First-principles data

Crystal; Space group; Theory; Result
Ru₃Sc₃As₂P; P6̄2m, No. 189; r2SCAN meta-GGA; "principal EFG component V_zz at the Sc site -1.23 ×10²¹ V/m²; (V_xx − V_yy)/V_zz at the Sc site 0.69; magnitude of the Sc quadrupole coupling constant 6.52 MHz; max. NQR freq. (Sc) 1.33 MHz; principal EFG component V_zz at the Ru site 0.92 ×10²¹ V/m²; (V_xx − V_yy)/V_zz at the Ru site 0.12"
La3Sb3N; C2/m; r²SCAN+rVV10; "Drude plasma energy ħΩ_p 2.14 eV; square root of the mean-square Fermi velocity 4.02 ×10⁵ m/s; product of electrical resistivity ρ and carrier mean free path λ 49.6 ×10⁻¹⁶ Ω m²; lowest Drude plasma frequency 0.91 eV; highest plasma frequency ω_p in any direction 3.18 eV; ρ × λ (best axis) 25.9 ×10⁻¹⁶ Ω m²"
Rh₂HfY; P4/mmm, No. 123; r2SCAN meta-GGA; average volume per atom 18.6 Å³ per atom
Zn₂Pd₄ZrHf; P4/mmm, No. 123; r2SCAN meta-GGA; "ε_1 at 633 nm -0.32; ε_2 at 633 nm 6.5"
TaAc₂NaS₆; R3̄, No. 148; r²SCAN+rVV10 shifted to the HSE06 gap; "long-wavelength index of refraction 2.72; high-frequency dielectric constant 7.40; RI at 589 nm 3.31; birefringence Δn at long wavelengths 0.051; refractive-index anisotropy at 589 nm 0.456; energy at which direct absorption first reaches 1 per micrometre 2.13 eV"
Ag₂MgLa; R3̄m, No. 166; r2SCAN meta-GGA; "L* 80; CIE a* 2; b* 8; CIELAB chroma 9"
Au₂PdTi₂; Cmcm, No. 63; r2SCAN meta-GGA; "Ti 3d PDOS at E_F (states/eV/Ti atom) 0.91; Pd 4d PDOS at E_F (states/eV/Pd atom) 0.19; Au 5d PDOS at E_F (states/eV/Au atom) 0.063"
Ca₂AsCl; C2/c, No. 15; r²SCAN+rVV10 shifted to the HSE06 gap; "calculated blueshift of the absorption onset from the bandgap 0.27 eV; energy at which direct absorption first reaches 10 per micrometre 2.69 eV; direct contribution to the absorption coefficient at 589 nm 0.00 per μm; ideal PCE at 0.5 μm absorber thickness (direct transitions only) 14.1 %"
C4H14F6N8S2Si; P-1; r²SCAN+rVV10; "1s orbital population per H atom (occupied states) 0.5; mean energy of the filled hydrogen 1s states measured from the valence band edge -8.16 eV; 3p orbital population per S atom (occupied states) 4.4; mean energy of the filled sulfur 3p states measured from the valence band edge -1.17 eV; 2p orbital population per F atom (occupied states) 5.7; mean energy of the filled fluorine 2p states measured from the valence band edge -4.47 eV"
Cs3Hg2SnBr9; P-3m1; r²SCAN+rVV10; "ε_1 at 633 nm 1.8; ε_2 at 633 nm 1.3"
Bi₃Sn₂Ba₃; C2/m, No. 12; r²SCAN+rVV10; bulk resistivity times mean free path along the axis where the product is largest 62.2 ×10⁻¹⁶ Ω m²
MnAu4Zn; C2/m; r2SCAN meta-GGA; "Mn 3d PDOS at E_F (states/eV/Mn atom) 0.34; Au 5d PDOS at E_F (states/eV/Au atom) 0.059; Zn 3d PDOS at E_F (states/eV/Zn atom) 0.007"